Formula  Symmetry  Theory  Formation energy per atom [eV per atom]
Hf2Ni3Y2  R-3m, #166  SevenNet-0 (machine-learned potential)  -0.32